We ran harmonic transition-state theory on RPBE//rev-vdW-DF2 on the reaction Ru(C2H5)Cp(CO)2* → RuCp(CO)2* + C2H5* on Ru(0001) precovered with 1.3 (Cp) per nm² (surface cell area 1.59 nm²) (remark: may be too fast, as any rise to the separated fragments isn't counted) and found that its log10 of the forward rate constant in s⁻¹ (200 °C) is 6.6, its log10 of the forward rate constant in s⁻¹ (300 °C) is 7.6, its log10 of the forward rate constant in s⁻¹ (400 °C) is 8.4 and its log10 of the reaction probability per collision from the gas (300 °C, if the layer doesn't block it) is -9.8.